DFT results

- Ni$_{2}$Pt$_{7}$ [P$\bar{3}$1m]: vdW-DF-cx net magnetic moment μ 0.37 μB per atom
- AlFe$_{4}$In$_{5}$Mn$_{2}$ [I4/mmm]: DFT (PBEsol) net magnetic moment μ 1.17 μB per atom